Simulation summary

- Ru(0001) with one hcp-bound O atom per four top-layer Ru atoms (2×2 periodicity), surface Ru atom (bonded to 9 Ru, and to C of the adsorbate; 1.1 Å below the adsorbate-free surface's top heavy atom) beside reacted CF (split into CO (with O from the slab, on Ru) and F (on Ru)), coverage 0.99 per nm²: PBEsol ΔSCF on r²SCAN+rVV10 geometries (remark: its lab check passed, but had no case like this; other products may be lower) Fermi-referenced Ru 3d5/2 XPS binding energy calibrated to a single measured peak 279.83 eV, ΔE$_{B}$(Ru 3d5/2) relative to the substrate line -0.17 eV
- pristine RuAl (110) facet, surface Ru atom (bonded to 6 Al and 4 Ru, and to Ge and Cl of the adsorbate; 0.2 Å above the adsorbate-free surface's top heavy atom) beside reacted GeCl4 (split into ClGe (on Ru) and 3 × Cl (on Al and Ru)), coverage 1.00 per nm²: r²SCAN ΔSCF on r²SCAN+rVV10 geometries (remark: its lab check passed, but had no case like this; its calibration, in a metal, may not carry over; other products may be lower) Fermi-referenced Ru 3d5/2 XPS binding energy calibrated to a single measured peak 278.99 eV